[r2SCAN+rVV10] InGaAl2N4 [P-42c, tetragonal], Mg dopant on an In site, 1 of 4 replaced: substitution energy = 0.21 eV
[hybrid DFT (HSE06)] scheelite SrWO4 [I4_1/a, tetragonal], Sc dopant on a W site, 1 of 10 replaced: substitution energy = 5.13 eV
[vdW-DF3-opt2] Mo4InGeC2 [P-6m2, hexagonal], Cl dopant on a C site, 1 of 8 replaced (remark: doubtful: it includes the strain energy of another functional's geometry): substitution energy = 2.74 eV
[rev-vdW-DF2] body-centered cubic Nb, Al on a lattice site, 1 of 32 replaced (remark: doubtful: it includes the strain energy of another functional's geometry): substitution energy = -0.75 eV